Calculated properties

an isolated pair of neutral Zr and In atoms, lowest electronic state found, relative to the separate atoms by scalar-relativistic PBE0 (remark: not checked against measurements) → interaction energy (0.3 Å apart) 11459.9 eV, interaction energy (0.35 Å apart) 7877.0 eV, interaction energy (0.4 Å apart) 5439.1 eV, interaction energy (0.45 Å apart) 3858.4 eV, interaction energy (0.5 Å apart) 2834.9 eV, interaction energy (0.6 Å apart) 1635.3 eV
antifluorite Rh2As, after r2SCAN structural relaxation by LAK + Boltzmann transport with a constant relaxation time (remark: the same calculation in r2SCAN missed its lab check on Hall coefficients for a constant mean free path) → ordinary weak-field Hall coefficient at 295 K (negative if electron-like) 2.15 ×10⁻¹⁰ m³/C
clean In2O3(111) surface of the bixbyite phase, ligand transfer O* + Hacac → O-H* + acac*, which hands acac to a top In atom (originally bonded to 5 O), 1.78 nm² supercell by transition-state theory on HSE06-D3(BJ)//r²SCAN+rVV10 (remark: not checked against measurements) → log10 of the rate constant of crossing the barrier in s⁻¹ (from the adsorbed state, 150 °C) 11.1, log10 of the rate constant of crossing the barrier in s⁻¹ (from the adsorbed state, 250 °C) 11.5, log10 of the rate constant of crossing the barrier in s⁻¹ (from the adsorbed state, 350 °C) 11.7
methyl-terminated OSG (SiCOH) with Me/Si ≈ 0.33 (Si30C10O55H30 cell), one HF molecule, at one cell's bottleneck, in a ring of 10 Si and 10 O atoms, centred 2.62 Å from the nearest atom of the undisturbed glass, closest contact H to H 2.14 Å, at the transition state by r²SCAN+rVV10 (remark: the glass is a bond-switching model) → harmonic wavenumber of the guest with the glass held still (highest mode) 3990 cm-1, harmonic wavenumber of the guest with the glass held still (2nd highest mode) 350 cm-1, harmonic wavenumber of the guest with the glass held still (3rd highest mode) 150 cm-1, harmonic wavenumber of the guest with the glass held still (4th highest mode) 140 cm-1, harmonic wavenumber of the guest with the glass held still (5th highest mode) 40 cm-1